[HISS] O on C's site near the interface of nitrided SiO2 on the polar faces of 4H-SiC, nitrided SiO₂/4H-SiC interface 1 (Si face, (0001)), 3.3 Å into the 4H-SiC (remark: one site in one model; the same calculation in HSE06 missed its lab check): +2/+1 CTL referenced to the 4H-SiC VBM = 2.18 eV, +1/0 CTL referenced to the 4H-SiC VBM = 2.72 eV